Calculated properties

Crystal; Symmetry; Case; Functional; Result
Cu7 Ir1; #123; -1.5% uniaxial strain along [110]; PBEsol; "lattice parameter a 3.599 Å; unit cell dimension c 7.282 Å; calculated density 11.22 g cm⁻³; average nearest-neighbour interatomic distance 2.527 Å; smallest first-neighbour distance of iridium 2.528 Å; longest Ir–neighbour distance in the first coordination sphere 2.593 Å"
Ge1 Se4 Sn1; -; isolated sheet; PBE; "lattice parameter a 3.747 Å; cell length b 6.503 Å; average nearest-neighbour interatomic distance 2.625 Å; out-of-plane distance between the outermost atoms 3.140 Å"